Simulation summary

Crystal, Symmetry, System, Method, Remark, Highest Γ-point phonon frequency [cm⁻¹]
WMo, "Cmmm, No. 65", uniaxial [001] strain of +1%, EAM (force field), without LO-TO splitting, 261